According to r2SCAN, at 300 K with vibrations, BeGaBO4 (R-3) has a vibrationally corrected r²SCAN volume at room temperature of 8.94 Å³ per atom.
At the r2SCAN+U level, AgCu3O4 (P42/m) shows a mass per unit volume of 6.90 g/cm^3 and an energy above the lowest-energy combination of other phases of 43 meV per atom.
According to r²SCAN, LuNi2Cu2Al (Cmmm) has a formation energy of -0.41 eV per atom.
According to r²SCAN, In2SiS (P3m1) has a net magnetic moment μ of 0.00 μB/atom.
At the r²SCAN level, Sr4Be2GeSi3O14 (Cm) shows a bulk modulus of 109 GPa.
According to r2SCAN+rVV10, the (102) surface of InGaAl2Sb4 (P-42m) has a γ_surf of 0.80 J/m2.
At the r2SCAN, harmonic level, CsFe4Te4 (Cmmm) shows a lowest zone-center optical phonon frequency from r2SCAN (imaginary modes shown as negative) of -75 cm⁻¹, a r2SCAN maximum zone-center phonon frequency without the nonanalytic correction of 251 cm⁻¹, a r2SCAN frequency of the softest cell-doubling mode (imaginary shown as negative) of -80 cm⁻¹, a largest imaginary phonon frequency (r2SCAN, given as negative, 0 if none) of -80 cm⁻¹ and a maximum phonon energy ħω_max (r²SCAN) of 251 cm⁻¹.
At the r²SCAN level, ErCoB4 (Pbam) (remark: 4f moments left out) shows a net magnetic moment μ of 0.00 μB/atom.
At the r²SCAN level, the (102) surface of Ta3Tc (P4/mmm) shows a γ_surf of 2.88 J/m2.
According to r2SCAN+rVV10, MgNb2O4 (R3m) has a bulk modulus of 118 GPa.
At the r²SCAN level, Rb3Y2ScSe3S3 (Cm) shows a formation energy of -2.03 eV per atom.
At the r2SCAN+rVV10, harmonic level, ScHf3Zr2CuTe2 (Amm2) (element: Te) shows a 1D u_rms(Te) at 298 K (r2SCAN+rVV10) of 0.067 angstrom.